crystal & symmetry & method & result & lab value \\
\hline
ThCoNi4 & P-6m2 & r²SCAN & maximum magnetic moment on an individual atom 1.41 Bohr magnetons; magnetization 0.33 T; magnitude of the spin polarisation P at the Fermi energy 61 %; E(lowest non-FM order) − E(FM) 10 meV per magnetic atom & - \\
FeRh$_{5}$ & P-3m1, trigonal & r²SCAN & magnetization M 0.58 μB per atom & - \\
PbLu2F8 & Cm & HSE & theoretical band gap 7.20 eV & - \\
YCrS$_{3}$ & Pnma, orthorhombic & r²SCAN+rVV10 & energy of antiparallel relative to parallel spins with identical cell and atomic positions -0.6 meV per magnetic atom; change in the magnetic energy difference (antiparallel minus parallel) per 1% volume increase 1.01 meV per magnetic atom; volume change on going from antiparallel to parallel spin order 0.19 %; FM/AFM ratio of local magnetic moment magnitudes 1.02 & - \\
Na$_{3}$SbS$_{4}$ (sodium thioantimonate) & I-43m, cubic & r²SCAN & heat of formation -0.94 eV/atom & - \\
Cu$_{3}$Mn$_{2}$O$_{6}$ & C2/m, monoclinic & r²SCAN+rVV10 & maximum magnetic moment on an individual atom 3.19 Bohr magnetons; magnetization 0.52 T; magnitude of the spin polarisation P at the Fermi energy 100 %; E(lowest non-FM order) − E(FM) 5 meV per magnetic atom & - \\
TaCoB$_{4}$ & Cmmm, orthorhombic & GGA-PBE & volume 8.3 Å3/atom & - \\
Fe2O3 & C2/c & GGA-PBE & magnetization M 0.00 μB per atom & Fe2O3 (γ): saturation moment per atom 0.46 μB (0 K) \\
K$_{2}$La$_{3}$Te$_{4}$ & P-3m1, trigonal & r²SCAN+rVV10 & theoretical band gap 0.00 eV & - \\
ThOF2 & C2/m & HSE & theoretical band gap 6.78 eV & - \\
ordered W$_{0.5}$Mo$_{0.5}$O$_{3}$ & P-1, triclinic & r²SCAN+U & shear modulus μ 47.4 GPa; tensile modulus 100 GPa & - \\
Sr$_{3}$BeSiP$_{4}$ & C2, monoclinic & r²SCAN & ρ$_{calc}$ 3.34 g cm⁻³; cohesive energy 4.04 eV/atom & - \\